When GaCu₃Ca₄(001) (#38) is calculated with PBEsol, the surface energy γ is 0.54 J/m².

We ran r²SCAN on Na7SrAl8O15N (P1) and found that its ρ is 2.95 g/cc, its E_hull (compound itself excluded from the hull) is 30 meV atom⁻¹ and its energy of cohesion is 5.39 eV atom⁻¹.

When In₂BiO₃F₃ (#13) is calculated with r2SCAN+rVV10, the shear modulus is 38 GPa and the Young's modulus (Y) is 100 GPa.

We ran r²SCAN on Al₁₈Zn₇Mo₉MgGe(100) (#1) and found that its surface energy γ is 1.56 J/m².